Sr₂ZnP [Amm2]
functional: r2SCAN+rVV10
Sr-4d N(EF) per eV per Sr atom: 0.41
Zn-3d N(EF) per eV per Zn atom: 0.005
P-3p N(EF) per eV per P atom: 0.047

Hf₃Cu₈ [Pnma]
functional: r2SCAN
bare Drude plasma energy: 1.90 eV
minimum unscreened plasma energy over polarizations: 1.84 eV
energy of the lowest plasmon mode: 14.56 eV
plasmonic FOM (−Re ε/Im ε) at 633 nm: 0.37
absorptance averaged over the solar spectrum in the opaque limit: 36 %
luminous transmittance of a 10 nm thick film: 25 %

YPtZn₄ [Cmcm]
functional: r2SCAN
interband contribution to ε2 at 0.5 eV: 124
interband contribution to ε2 at 0.75 eV: 78
interband contribution to ε2 at 1 eV: 54
interband contribution to ε2 at 1.25 eV: 35
interband contribution to ε2 at 1.5 eV: 26
interband contribution to ε2 at 2 eV: 14

SrAg₂Zn₁₀ [Fmmm]
functional: r2SCAN
number of 4d electrons per silver atom in filled states: 9.9
band center ε_4d − EF of occupied Ag states: -5.40 eV
number of 3d electrons per zinc atom in filled states: 10
band center ε_3d − EF of occupied Zn states: -7.58 eV

BaTa₂S₆ [C2/m]
functional: HSE06
calculated electronic band gap: 1.95 eV

CsTmCoS₃ [Cmcm]
functional: r2SCAN+rVV10
average volume per atom: 25.6 Å^3/atom

HfRh₂Pt [P4/mmm]
functional: r2SCAN
ρ × λ (worst axis): 9.92 ×10⁻¹⁶ Ω m²

K₃Os(SO₂)(CN)₄·H₂O [P-1]
functional: r2SCAN+rVV10
incompressibility: 31 GPa

MnOAt2 [C2/m]
functional: r2SCAN+U+rVV10
Mn-3d N(EF) per eV per Mn atom: 0.031
O-2p N(EF) per eV per O atom: 0.029
At-6p N(EF) per eV per At atom: 0.26

Y₅IrGe₂ [Pnma]
functional: r2SCAN
Y-4d N(EF) per eV per Y atom: 0.81
Ir-5d N(EF) per eV per Ir atom: 0.17
Ge-4s N(EF) per eV per Ge atom: 0.015
Ge-4p N(EF) per eV per Ge atom: 0.30

Na₃ErV₂O₈ [P2₁/c]
functional: HSE06
remark: 4f levels left out
calculated smallest direct gap: 5.32 eV

Ti2Ni2Al [P4/mbm]
functional: r2SCAN
incompressibility: 163 GPa

Mo₃Rh₂Ir₃ [Immm]
functional: r2SCAN
ρ × λ (worst axis): 12.6 ×10⁻¹⁶ Ω m²

Cu₄Au₄Al₃ [I4/mmm]
functional: r2SCAN
Bader volume averaged over Cu sites: 12.7 Å3
Bader volume averaged over Au sites: 22.1 Å3
Bader volume averaged over Al sites: 6.4 Å3

ScMgZr₂N [P4/mmm]
functional: r2SCAN
abs(CQ) for Mg: 0.601 MHz
max. NQR freq. (Mg): 0.180 MHz
electric field gradient (EFG) Vzz at zirconium nuclei: -15.3 ×10²¹ V/m²
asymmetry parameter η of the Zr EFG tensor: 0.35
abs(CQ) for Zr: 65.2 MHz
max. NQR freq. (Zr): 19.1 MHz

La2ScRh3Sb4 [P-4m2]
functional: r2SCAN
average imaginary part of the interband relative permittivity (800–2500 nm): 19